DFT results

CoPt2NiSi2 (R3m) (+1.5% (0001) biaxial strain, out-of-plane dimension fixed) was studied in r2SCAN, where its lowest zone-center optical phonon frequency (negative if imaginary) equals 93.74 cm^-1.

Within r2SCAN+rVV10, ZrSnSSe3 (P3m1) (at 1.5 GPa) (remark: without LO-TO splitting) is found to have a highest phonon wavenumber at q = 0 (without LO–TO splitting) of 315 cm^-1.